Ti2N (space group P4_2/mnm, tetragonal), interstitial Au diffusion; PBEsol on r2SCAN geometries (remark: not checked against measurements); migration energy along [001] 0.59 eV; migration barrier in all three dimensions 2.29 eV; solution energy at the highest saddle point, relative to bulk Au 5.37 eV
TaC (space group Fm-3m, cubic), interstitial Al diffusion; optB86b-vdW on r2SCAN geometries (remark: not checked against measurements); migration barrier in all three dimensions 2.44 eV; solution energy at the highest saddle point, relative to bulk Al 10.45 eV
Al2Y (space group Fd-3m, cubic), V_Al-V_Y divacancy; RPBE (remark: the same calculation in r2SCAN missed its lab check on diffusion in compounds); diffusion barrier 0.78 eV; sum of defect formation energy and migration barrier, stoichiometric crystal at 300 °C 3.66 eV
TiAlN2 (space group I4_1/amd, tetragonal), interstitial Mn diffusion, an ordered alloy; RPBE on r2SCAN geometries (remark: not checked against measurements); migration barrier in all three dimensions 0.83 eV; solution energy at the highest saddle point, relative to bulk Mn 7.81 eV
Al adatom on the Al/Hf-terminated (001) surface of CrB-type HfAl, ideal cut; DFT-r2SCAN (remark: this method missed its lab check on pure metals' adatoms; uses lower magnetic states in which it wasn't relaxed; this ideal face wouldn't be stable in equilibrium); migration barrier along [100] 0.54 eV; migration energy perpendicular to [100] 1.78 eV
hcp Ru (space group P63/mmc), Ga migration by the vacancy mechanism, path: the lowest for long-range travel, on Ru's site, paired with a vacancy of Ru; DFT-r2SCAN; diffusion barrier 2.15 eV
Al vacancy on Al/Au-terminated fluorite AuAl2(110), ideal cut; RPBE (remark: the same calculation in r2SCAN missed its lab check on pure metals' adatoms; this ideal face wouldn't be stable in equilibrium); migration barrier along [-110] 0.37 eV; E_f + Em, diffusion ∥ [-110], stoichiometric, 300 °C 0.74 eV; migration energy perpendicular to [-110] 0.37 eV; effective diffusion barrier across [-110], formation energy plus migration barrier, stoichiometric crystal at 300 °C 0.74 eV
hexagonal La2O3, O-vacancy-assisted migration of O-site C, path: the lowest for long-range travel within one plane, charge 0; DFT-r2SCAN (remark: not checked against measurements); diffusion barrier 0.93 eV